Compound; Space group; Case; Functional; Result
CsBe2ScAl6V2O18; R-3m; compare: mixture; DFT-PBEsol; "GGA-PBEsol atomic volume 11.48 Å3/atom; energy of formation ΔEf (GGA-PBEsol) -2.885 eV per atom"
Ba8Pd8O23(001); #2; on: cation; DFT-r2SCAN; "Ead of H2O on a metal(loid) cation -1.03 eV; cation-site adsorption energy of CO relative to that of H2O -0.22 eV"
BaMgPbAs2(0001); #166; -; r2SCAN+rVV10; surface energy per unit area 0.2 J/m2
ScGaO3; C2/m; -; DFT-r2SCAN; bulk modulus B 160 GPa
NiIn6Hf(BO3)8; #148; -; DFT-r2SCAN; formation energy from the elements -2.4 eV per atom
HZO; #14; -; r2SCAN, of the electrons alone, at long wavelengths; "optical birefringence 0.059; index of refraction 2.216"
Yb2LuTaO6; P21/c; -; DFT-r2SCAN; formation energy from the elements -3.5 eV per atom
La13Nd6O28; R-3m; -; DFT-r2SCAN; "mass density 6.80 g/cc; formation energy ΔEcp relative to the most competing phases 18 meV atom⁻¹; electronic DOS g(EF) 0.05 per eV per atom"
LiTi13Al26; #47; -; DFT-r2SCAN; "mass density 3.51 g/cc; formation energy ΔEcp relative to the most competing phases 28 meV atom⁻¹; atomization energy per atom 4.33 eV per atom; electronic DOS g(EF) 0.35 per eV per atom"
LiCu3SiTe2Se2; #62; interstitial hydrogen; the study of a defect (r2SCAN, against HSE06's band edges); E_f(defect) at EF = (EV + EC)/2 for the most favorable chemical potentials 1.18 eV
Pd5AlTe; P4/mmm; (001) surface; DFT-r2SCAN; E_vac − EF 5.1 eV
Li9CuIn4F24; #148; -; HSE06+D3; magnetic moment per atom 0.0 Bohr magnetons per atom